DFT results

Q: What does MACE-MPA-0 (machine-learned potential) give for neutral O in an interstitial position (Oᵢ) in B1 CeAs (32-atom cell, As-rich)?
A: The formation energy is -3.75 eV.

Q: What does PBE give for a neutral B vacancy (VB) in wurtzite BN (36-atom cell, N-rich)?
A: The formation energy is 5.35 eV.

Q: What does PBE give for a neutral Ir vacancy (VIr) in tetragonal IrCuAl₄ (space group #97) (24-atom cell, from the pure elements) (remark: doubtful: it includes the strain energy of another functional's geometry)?
A: The formation energy is 2.43 eV.

Q: What does LDA give for a neutral Al vacancy (VAl) in trigonal AlSb (space group #156) (under +2.25% of biaxial strain in the (0001) plane, 36-atom cell, Sb-rich) (remark: doubtful)?
A: The formation energy is 2.50 eV.

Q: What does PBEsol give for a neutral Pt vacancy in PtInAl (space group F-43m) (24-atom cell, from the pure elements)?
A: The formation energy is 2.19 eV.

Task: estimate the MACE-MPA-0 (machine-learned potential) result for a neutral Nb-on-Ta antisite defect (NbTa) (site 3 of 3) in monoclinic ordered Ta₁.₅Nb₀.₅O₅ (space group #6) (28-atom cell, from the pure elements).
Answer: formation energy 1.15 eV

Task: estimate the PBEsol result for a neutral Sc-on-Y antisite defect (ScY) in orthorhombic YSc₂N₃ (space group #47) (24-atom cell, from the pure elements).
Answer: formation energy -0.69 eV

Q: What does PBEsol give for a neutral H interstitial in Sc2Ni2SnTe (space group R3m) (24-atom cell, from the pure elements)?
A: The formation energy is 0.38 eV.

Task: estimate the SevenNet-l3i5 (machine-learned potential) result for the neutral O self-interstitial (Oᵢ) in wurtzite CdO (space group #186) (under -1% of biaxial strain in the (0001) plane, 36-atom cell, Cd-rich).
Answer: formation energy 3.46 eV

Task: estimate the PBE result for a neutral As-on-Ga antisite defect (AsGa) (next to 4 As) in monoclinic ordered In₀.₅Ga₀.₅As₀.₇₅Sb₀.₂₅ (space group #6) (32-atom cell, from the pure elements).
Answer: formation energy 1.53 eV

Task: estimate the PET-MAD-S 1.6 (machine-learned potential) result for a neutral Sn vacancy in SnGeSSe (space group R3m) (28-atom cell, from the pure elements).
Answer: formation energy 0.55 eV

Task: estimate the MACE-MPA-0+D3(BJ) (machine-learned potential) result for a neutral Si vacancy (VSi) (site 2 of 3) in a sheet of Si₃H (32-atom cell, Si-rich).
Answer: formation energy 2.09 eV

Task: estimate the PET-OMAD-S (machine-learned potential) result for a neutral Al-on-Zr antisite defect (AlZr) (8-fold site) in orthorhombic Zr₄Al₃ (space group #65) (28-atom cell, Al-rich).
Answer: formation energy -0.19 eV

Task: estimate the r2SCAN result for a neutral Sc-on-Y antisite defect (ScY) (site 1 of 2) in rhombohedral Y₂LuScO₆ (space group #146) (30-atom cell, from the pure elements).
Answer: formation energy 0.35 eV

Q: What does PET-MAD-S 1.6 (machine-learned potential) give for a neutral I vacancy (VI) in hexagonal La₂Al₂I (space group #194) (40-atom cell, from the pure elements)?
A: The formation energy is 4.11 eV.

Task: estimate the LDA result for a neutral Nb vacancy (VNb) in hexagonal NbSe₂ (space group #194) (24-atom cell, Nb-rich) (remark: doubtful: it includes the strain energy of another functional's geometry).
Answer: formation energy 4.21 eV

Q: What does PET-OMAD-S (machine-learned potential) give for neutral Li in an interstitial position (Liᵢ) in hexagonal MgSnN₂ (space group #187) (32-atom cell, from the pure elements)?
A: The formation energy is -0.40 eV.

Q: What does rev-vdW-DF2 give for a neutral Mo-on-Te antisite defect (MoTe) in trigonal ordered MoS₁.₅Te₀.₅ (space group #156) (24-atom cell, from the pure elements)?
A: The formation energy is 3.51 eV.

Q: What does r2SCAN give for a neutral O vacancy (VO) (next to 1 Hf and 1 Ti) in orthorhombic Ba₃HfTi₂O₉ (space group #35) (30-atom cell, from the pure elements) (remark: doubtful: it includes the strain energy of another functional's geometry)?
A: The formation energy is 6.58 eV.

Task: estimate the r2SCAN result for a neutral Pd-on-Au antisite defect (PdAu) in rhombohedral PdAu (space group #166) (32-atom cell, Pd-rich) (remark: doubtful).
Answer: formation energy 0.03 eV

Task: estimate the MS2 result for a neutral H interstitial in TiTaCo6 (space group P4/mmm) (32-atom cell, from the pure elements) (remark: doubtful: it includes the strain energy of another functional's geometry).
Answer: formation energy 0.03 eV

Q: What does r2SCAN give for a neutral Ti vacancy (VTi) (site 1 of 2) in hexagonal Ti₄HgPbC₂ (space group #187) (32-atom cell, from the pure elements)?
A: The formation energy is 3.83 eV.

Task: estimate the PBE result for the neutral F self-interstitial (Fᵢ) in rhombohedral ordered Al₀.₅Ga₀.₅F₃ (space group #148) (32-atom cell, from the pure elements).
Answer: formation energy 1.59 eV

Task: estimate the PET-OMat-S (machine-learned potential) result for a neutral As-on-Al antisite defect (AsAl) (next to 4 As) in tetragonal Al₃PAs₂ (space group #119) (54-atom cell, from the pure elements).
Answer: formation energy 2.07 eV

Task: estimate the MS2 result for a neutral Cd vacancy (VCd) in tetragonal Cd₂ZnS₂Se (space group #119) (30-atom cell, from the pure elements) (remark: doubtful: it includes the strain energy of another functional's geometry).
Answer: formation energy 3.04 eV

Task: estimate the PET-OMAD-S (machine-learned potential) result for a neutral Sb vacancy (VSb) in rhombohedral Au₅Sb (space group #155) (24-atom cell, Sb-rich).
Answer: formation energy 0.67 eV

Task: estimate the SevenNet-l3i5+D3(BJ) (machine-learned potential) result for a neutral Sn vacancy (VSn) in trigonal MgSn₂Br₆ (space group #162) (27-atom cell, from the pure elements).
Answer: formation energy 1.30 eV

Q: What does PET-OMat-S (machine-learned potential) give for a neutral Mg vacancy (VMg) (site 2 of 2) in rhombohedral ordered MgSn₀.₅Ge₀.₅O₃ (space group #146) (40-atom cell, from the pure elements)?
A: The formation energy is 8.50 eV.

Task: estimate the PBEsol result for a neutral O vacancy (VO) (site 1 of 2) in tetragonal ordered Hf₀.₅Zr₀.₅GeO₄ (space group #82) (24-atom cell, from the pure elements).
Answer: formation energy 4.09 eV

Q: What does MACE-MPA-0 (machine-learned potential) give for a neutral Mo vacancy (VMo) (8-fold site) in orthorhombic NbWMo₂ (space group #35) (36-atom cell, from the pure elements)?
A: The formation energy is 3.43 eV.

Q: What does PET-OMat-S (machine-learned potential) give for a neutral Ga vacancy in FeGa2Te4 (space group P-42m) (28-atom cell, from the pure elements) (remark: not the ground state)?
A: The formation energy is 1.41 eV.

Task: estimate the LDA result for a neutral As vacancy (VAs) (site 3 of 3) in trigonal ordered AlP₀.₅As₀.₅ (space group #156) (48-atom cell, from the pure elements) (remark: doubtful: it includes the strain energy of another functional's geometry).
Answer: formation energy 4.09 eV